According to r2SCAN+U, tetragonal barium magnesium chromium oxide (BaMg30CrO32) [P4/mmm] has a magnetic moment per atom of 0.06 μB per atom.
At the r2SCAN+U+rVV10 level, tetragonal Cs2MoBr2F4 [I4/mmm] shows a magnetic moment per atom of 0.00 μB per atom.
According to r2SCAN+U+rVV10, monoclinic MnZrF6·5H2O [C2] has a magnetic moment per atom of 0.00 μB per atom.
At the DFT (r2SCAN) level, monoclinic Mn2Pd8In intermetallic [C2/m] shows a magnetic moment per atom of 0.00 μB per atom.
According to DFT (r2SCAN), rhombohedral cerium americium oxide (Ce3AmO8) [R-3m] has a magnetic moment per atom of 0.42 μB per atom.
At the DFT (r2SCAN) level, hexagonal Ti2IrPdGa2 intermetallic [P-6m2] shows a magnetic moment per atom of 0.00 μB per atom.
According to DFT (r2SCAN), tetragonal Nb6VMo intermetallic [I4/mmm] has a magnetic moment per atom of 0.21 μB per atom.
According to DFT (r2SCAN), tetragonal CaLaMg intermetallic [I4mm] has a magnetic moment per atom of 0.00 μB per atom.
According to DFT (r2SCAN), monoclinic yttrium indium silicide (Y4InSi) [P21/m] has a magnetic moment per atom of 0.13 μB per atom.
According to DFT (r2SCAN), tetragonal La6CuAl intermetallic [I4/mmm] has a magnetic moment per atom of 0.00 μB per atom.
At the DFT (r2SCAN) level, monoclinic GdSbO4 [P21/c] shows a magnetic moment per atom of 0.00 μB per atom.
At the DFT (r2SCAN) level, KPt(PO4)2 [P-3] shows a magnetic moment per atom of 0.08 μB per atom.
At the r2SCAN+U+rVV10 level, monoclinic ordered K0.5Na0.5MnCl3 [C2/c] shows a magnetic moment per atom of 0.00 μB per atom.
According to r2SCAN+U+rVV10, monoclinic cerium vanadium chloride (CeVCl6) [C2/m] has a magnetic moment per atom of 0.38 μB per atom.
According to DFT (r2SCAN), tetragonal K3Pu2O5F2 [I4/mmm] has a magnetic moment per atom of 0.00 μB per atom.
According to r2SCAN+U, LiNiTc2O8 [P-3m1] has a magnetic moment per atom of 0.08 μB per atom.